First-principles data

## Sr7Sb3O2 (I4/mmm)
r²SCAN+rVV10 results
Im ε_inter at ħω = 3 eV: 9.0
Im ε_inter at ħω = 5 eV: 6.2

## YAuZnIn intermetallic (F-43m, No. 216)
r²SCAN results
Im ε_inter at ħω = 0.5 eV: 7.6
Im ε_inter at ħω = 0.75 eV: 12
Im ε_inter at ħω = 1 eV: 21
Im ε_inter at ħω = 1.25 eV: 37
Im ε_inter at ħω = 1.5 eV: 47
Im ε_inter at ħω = 2 eV: 18

## NbFeIrAl intermetallic (F-43m, No. 216)
r²SCAN results
Im ε_inter at ħω = 3 eV: 26
Im ε_inter at ħω = 5 eV: 13

## RhPd2PtSn2 (Pmc21)
r²SCAN results
Im ε_inter at ħω = 3 eV: 11
Im ε_inter at ħω = 5 eV: 7.6

## La3Pd3Bi4 intermetallic (I-43d, No. 220)
r²SCAN+rVV10 results
Im ε_inter at ħω = 0.5 eV: 74
Im ε_inter at ħω = 0.75 eV: 37
Im ε_inter at ħω = 1 eV: 16
Im ε_inter at ħω = 1.25 eV: 14
Im ε_inter at ħω = 1.5 eV: 9.2
Im ε_inter at ħω = 2 eV: 14

## BaOsGa3 intermetallic (Pm-3m, No. 221)
r²SCAN results
Im ε_inter at ħω = 0.5 eV: 1.8
Im ε_inter at ħω = 0.75 eV: 5.6
Im ε_inter at ħω = 1 eV: 9.0
Im ε_inter at ħω = 1.25 eV: 9.2
Im ε_inter at ħω = 1.5 eV: 6.7
Im ε_inter at ħω = 2 eV: 7.4

## YMg2Pd9 intermetallic (P4/mmm, No. 123)
r²SCAN results
Im ε_inter at ħω = 0.5 eV: 63
Im ε_inter at ħω = 0.75 eV: 34
Im ε_inter at ħω = 1 eV: 21
Im ε_inter at ħω = 1.25 eV: 18
Im ε_inter at ħω = 1.5 eV: 17
Im ε_inter at ħω = 2 eV: 18

## Y2RuRhAl intermetallic (Imm2, No. 44)
r²SCAN results
Im ε_inter at ħω = 3 eV: 18
Im ε_inter at ħω = 5 eV: 6.4